First-principles data

bare Ta(110) slab, surface Ta atom (bonded to 10 Ta, and to Cl and W of the adsorbate; 0.1 Å above the adsorbate-free surface's top heavy atom) beside the adsorbed product of the step WCl4* → WCl3* + Cl* (earlier: WCl5 dissociates at its bond to Cl), adsorption density 0.81 nm⁻² by r²SCAN ΔSCF on r²SCAN+rVV10 geometries (remark: its lab check passed, but had no case like this; the product may have lower forms) → Ta 4f7/2 core-level binding energy relative to E$_{F}$ (calibrated against one experimental peak) 22.18 eV, Ta 4f7/2 CLS relative to the substrate component 0.61 eV, Ta 4f7/2 BE shift from the substrate line (initial-state part only) 0.65 eV, final-state (screening) contribution to the Ta 4f7/2 binding energy shift from the substrate line -0.04 eV